Calculated properties

formula & space group & system & method & remark & electron affinity χ [eV] & experiment \\
\hline
Ge$_4$S$_3$Se$_5$ & C2, #5 & (100) facet, t$_{film}$ = 10.2 Å & DFT-LDA & - & 4.54 & - \\
Ge2SiC & R3m & (11-20) surface, 3.5 Å film & GGA-PBE & - & 4.20 & - \\
V$_2$Cl$_2$FBr$_3$ & - & nanosheet & HSE03 & doubtful & 5.23 & - \\
rutile (TiO$_2$) & - & (100) facet, t$_{film}$ = 9.2 Å & HSE & - & 4.80 & TiO2 (rutile, P42/mnm): electron affinity 4 eV \\
MgZnSe2 & P63mc & (10-10) surface, 3.6 Å film & HSE06@PBE & - & 3.24 & - \\
ZnSiN$_2$ & P3m1, #156 & (11$\bar{2}$0) facet, t$_{film}$ = 4.6 Å & DFT-LDA & - & 4.78 & - \\
InGaS$_2$ & R3m, #160 & nanosheet, thickness 1 layer & PBE+D3(BJ) & doubtful & 4.54 & - \\
InGa$_2$PAs$_2$ & Imm2, #44 & (100) facet, t$_{film}$ = 8.1 Å & r²SCAN & - & 3.89 & - \\
Bi$_2$Sb$_2$SeTe$_5$ & P2/m, #10 & nanosheet, thickness 1 layer & PBE+D3(BJ) & - & 4.38 & - \\
IrSbTe & Pca2$_1$, #29 & (100) facet, t$_{film}$ = 12.8 Å & GGA-PBE & - & 4.49 & - \\
InAlPAs & R3m, #160 & (11$\bar{2}$0) facet, t$_{film}$ = 4.1 Å & GGA-PBE & - & 3.63 & - \\
In3P2Sb & Imm2 & (010) surface, 12.9 Å film & GGA-PBEsol & - & 4.15 & - \\
wurtzite AlN & P6$_3$mc, #186 & (10$\bar{1}$0) facet, t$_{film}$ = 8.1 Å & DFT-LDA & - & 3.23 & AlN (P63mc): electron affinity 1.9 eV \\
rock-salt ZnO & Fm-3m & (110) surface, 6.1 Å film & PW91 & - & 5.24 & ZnO (phase not stated): electron affinity 4.1 eV (from conduction band level relative to vacuum) \\
Ga$_2$AlAs$_3$ & P3m1, #156 & (11$\bar{2}$0) facet, t$_{film}$ = 4.0 Å & r²SCAN & - & 3.60 & - \\
W$_2$MoS$_6$ & - & nanosheet & HSE06@PBE & - & 3.46 & - \\
W$_2$MoS$_4$Se$_2$ & - & nanosheet & LAK & - & 3.98 & - \\
Si & C2/m, #12 & (110) facet, H-passivated thin film, t = 10.2 Å & r²SCAN & - & 3.38 & - \\
Al$_3$P$_2$As & Imm2, #44 & (100) facet, t$_{film}$ = 7.8 Å & HSE06@PBE & - & 4.05 & - \\
BiSb$_3$Se$_3$Te$_3$ & Cm, #8 & (010) facet, t$_{film}$ = 8.3 Å & HSEsol & - & 3.98 & - \\
GeSc$_2$SeTe$_3$ & Imm2, #44 & (100) facet, t$_{film}$ = 8.7 Å & BLYP & - & 3.81 & - \\
CsTlClI & P4mm, #99 & (110) facet, t$_{film}$ = 13.7 Å & GGA-PBEsol & - & 2.01 & - \\
Mo$_2$SSe$_3$ & P2$_1$/m, #11 & nanosheet, 2L & vdW-DF & - & 4.32 & - \\
CdI2-type SnSe$_2$ & - & nanosheet, 5L & PBE+D3(BJ) & - & 5.30 & SnSe2 (P-3m1): electron affinity 5.18 eV (n-type) \\